Calculated properties

When ordered inverse spinel magnesium orthostannate (No. 91) is calculated with r2SCAN, the conduction-band effective mass is 0.35 m₀.
We ran r2SCAN on Na3Cr2TiSe6 (C2/m) and found that its conduction-band effective mass is 1.40 m₀.
We ran r2SCAN+U on PtNiBi<sub>2</sub>O<sub>6</sub> (No. 146) and found that its conduction-band effective mass is 0.68 m₀.
When Mn<sub>2</sub>Ba<sub>2</sub>OSe<sub>2</sub>F<sub>2</sub> (No. 139) is calculated with r2SCAN, the conduction-band effective mass is 1.00 m₀.